First-principles data

Within r2SCAN+SOC, WNbHf2C4 [C2/m, No. 12] is found to have a DOS near EF (about ±0.2 eV) of 0.315 states/eV per atom. Within HSE06, KFrCl2 [R-3m, No. 166] is found to have a calculated bandgap of 5.76 eV. Within HSE06, the As_Nb^{0} defect in AsNbO4 [Pc, No. 7] (24-atom supercell, referenced to the pure elements) is found to have an energy of formation of 6.71 eV. Within r²SCAN, In2Ag12AlGa [I4/mmm] (remark: doubtful: two programs disagree under PBEsol) is found to have an extinction coefficient κ (λ = 589 nm) of 4.272 and a 193 nm refractive index of 1.082. Within PBEsol, Zr2AuB2 [Cmmm] is found to have an enthalpy of formation of -0.82 eV atom⁻¹. The v_Ti^{0} defect (site 2 of 3) in Co4MoTi5 [P4/mmm, No. 123] (40-atom simulation cell) was studied in r²SCAN, where its DOS near EF (about ±0.4 eV) equals 0.952 states/eV per atom. Within MACE-MPA-0 (machine-learned potential), a (10-11) slab of Ni2Co2Ru3 [R-3m, No. 166] (8.9 Å thick) is found to have a γ_surf of 2.45 J/m2. Within r²SCAN, the v_F^{0} defect in CrRb2F6 [Fm-3m, No. 225] (36-atom simulation cell) is found to have a DOS near EF (about ±0.4 eV) of 0.197 states/eV per atom, a spin polarization near the Fermi level of 100 %, a net spin magnetic moment per cell of 9 μ_B and a largest local magnetic moment (spin contribution) of 2.164 μ_B. The v_W^{0} defect (next to 3 Nb and 5 W) in W2Nb [P-3m1, No. 164] (36-atom simulation cell) was studied in HSE12s, where its DOS near EF (about ±0.4 eV) equals 0.511 states/eV per atom. HfNi2Ge2 [I4/mmm, No. 139] was studied in PBEsol, where its calculated bandgap equals 0.00 eV. Within M06-SX, Al6PtBa [P4/mmm, No. 123] is found to have a DOS near EF (about ±0.4 eV) of 0.226 states/eV per atom. Within HSE06, a (11-20) slab of NbTa2VC4 [R3m, No. 160] (7.7 Å thick) is found to have a DOS near EF (about ±0.2 eV) of 0.251 states/eV per atom. The Cr_Re defect in ReLi2O3 [R-3c, No. 167] (1 of 8 replaced) was studied in PBEsol (remark: doubtful), where its substitutional energy equals -3.26 eV. The (001) surface of Ba3SiO [Pnma] (11.1 Å film) was studied in PBEsol, where its γ_surf equals 0.47 J/m2. The Hf_Ti^{0} defect (next to 8 Ge and 4 Ti) in Ti3HfGe4 [Pmmm, No. 47] (32-atom supercell, referenced to the pure elements) was studied in PBEsol, where its energy of formation equals 0.08 eV. Mo substituting for Al in V2AlC MAX phase [P63/mmc] (1 in 8) was studied in MACE-MPA-0 (machine-learned potential), where its substitutional energy equals 1.07 eV. Within r²SCAN, the Zn_Au^{0} defect in Zn5AuPd4 [P4/mmm, No. 123] (40-atom supercell, referenced to the pure elements) is found to have an energy of formation of 0.31 eV. Within PBEsol, the Ga_Al^{0} defect in Al2Ga3ScN6 [P-4m2, No. 115] (48-atom supercell, referenced to the pure elements) is found to have an energy of formation of 1.73 eV. Within r2SCAN+D3(BJ), BiSbSe2Cl2 [Pm] is found to have a bulk elastic modulus of 20 GPa. The Nb_Sn defect in SnSr2F8 [C2/m, No. 12] (1 of 4 replaced) was studied in HSE06, where its unit cell dimension a equals 10.21 angstrom, its b lattice parameter equals 7.707 angstrom, its cell length c equals 4.751 angstrom, its ⟨dNN⟩ (dopant site, 6-fold coordination) equals 1.983 angstrom and its volume change per atom equals 0.076 %. Within HSE06, the Sb_Ge defect in TiZr2GeO8 [P2, No. 3] (1 of 4 replaced) is found to have a unit cell dimension a of 5.470 angstrom, a b lattice parameter of 5.483 angstrom, a cell length c of 5.778 angstrom, a ⟨dNN⟩ (dopant site, 6-fold coordination) of 2.062 angstrom and a volume change per atom of 2.031 %. A (010) slab of alpha-Nb2C [Pnma, No. 62] (9.2 Å thick) was studied in r²SCAN, where its WF equals 3.30 eV. Within PBEsol, the P_N defect in SnSc3N2 [P63/mmc, No. 194] (1 of 12 replaced) is found to have a substitutional energy of 2.35 eV. Cd3Zn2Se2Te3 [R3m] was studied in PBEsol (remark: without LO-TO splitting), where its ω_max(Γ) equals 217 cm-1. The Mo_V defect in V3S4 [P63/m, No. 176] (1 of 12 replaced) was studied in r²SCAN, where its substitutional energy equals 0.77 eV. Within HSE06, Hg substituting for Ag (site 4 of 6) in AuAg3In2 [P3m1] (1 in 24) is found to have a substitutional energy of 0.01 eV. Within HSE06, a neutral S vacancy (6-fold site) in Nb6SnS8 [P-3] (30-atom cell, from the pure elements) (remark: doubtful: it includes the strain energy of another functional's geometry) is found to have an energy of formation of 3.12 eV. The Pt_Li defect in LiCs2PO4 [Cmc21, No. 36] (1 of 4 replaced) was studied in PBEsol, where its net spin magnetic moment per cell equals 1 μ_B and its largest local magnetic moment (spin contribution) equals 0.509 μ_B. Within HSE06, the Ga_Zn defect (site 1 of 2) in Zn3La5 [P4/mmm, No. 123] (1 of 12 replaced) is found to have a DOS near EF (about ±0.4 eV) of 0.815 states/eV per atom. Within r²SCAN, ScTiCo4Ga6 [Amm2] is found to have a ρ of 7.303 g/cm³, an average nearest-neighbor distance ⟨dNN⟩ of 2.418 angstrom, a unit cell dimension a of 5.185 angstrom, a b lattice parameter of 8.430 angstrom, a cell length c of 7.770 angstrom and a mean separation ⟨d⟩ between scandium and its 15 closest neighbors of 2.965 angstrom. Within PBEsol+DMFT, the v_Pt^{0} defect (next to 5 Ni and 7 Pt) in Ni5Pt7 [P2/m, No. 10] (24-atom simulation cell) is found to have a largest persistent d-electron local moment in the paramagnet of 0.432 μ_B and a highest instantaneous on-site magnetic moment of the d electrons of 1.073 μ_B. The (110) surface of Cs2NaTiCl6 [Fm-3m] (10.9 Å film) was studied in PBEsol, where its γ_surf equals 0.21 J/m2.